Simulation summary

Ga₂Al₂TeSeS₂ in Pm; LDA (remark: doubtful: it includes the strain energy of another functional's geometry); energy relative to the composition-weighted average of GaAlTeS and GaAlSeS in their P3m1 forms: 1.707 meV per atom
Ga₄Al₄Te₃SeS₄ in P3m1; MS-PBEl (remark: doubtful: it includes the strain energy of another functional's geometry); energy relative to the composition-weighted average of GaAlTeS and GaAlSeS in their P3m1 forms: 1.210 meV per atom